First-principles data

Crystal; Space group; Theory; Remark; E_form [eV atom⁻¹]
Y2TiIn2 intermetallic; Immm, no. 71; AM05; doubtful: it includes the strain energy of another functional's geometry; -0.26